First-principles data

## Ti4C3N in R-3m, (11-20) slab, t_film = 7.6 Å
DFT-PBEsol results
near-Fermi-level density of states (DOS, window half-width ≈ 0.2 eV): 0.336 states/eV per atom

## zinc blende TlBi
DFT-PBE results
near-Fermi-level density of states (DOS, window half-width ≈ 0.2 eV): 0.280 states/eV per atom
average electron speed at the Fermi level: 6.728 10⁵ m/s